Simulation summary

Formula; System; Method; Remark; Quadrupole coupling C_Q of ⁶⁷Zn [MHz]
a-InGaZnO₄ model prepared by cooling at 270 K/ps; "Zn atom (bonded to 5 O; 3.84 Å from the defect) at an O vacancy holding one H (charge -1; as H on metal; the missing O was bonded to 2 In and 2 Zn; nearest metals Zn at 1.7 Å, Zn at 1.9 Å, In at 2.7 Å, In at 2.7 Å and Ga at 3.2 Å)"; LAK on r2SCAN geometries; "such values missed their lab check; a learned potential made the glass; metals trap two of the electrons, and in HSE06 such forms are almost never as stable as charge +1; includes a lasting rearrangement of the glass"; 19.2
amorphous In-Ga-Zn-O (In:Ga:Zn = 2:1:2); "Zn atom (bonded to 4 O; 3.10 Å from the defect) at an O vacancy holding one H (charge +1; as H on metal; the missing O was bonded to 2 In and 2 Zn; nearest metals In at 2.1 Å, In at 2.3 Å, Zn at 2.5 Å, Zn at 3.1 Å and In at 3.7 Å)"; LAK on r2SCAN geometries; "such values missed their lab check; a learned potential made the glass"; 26.5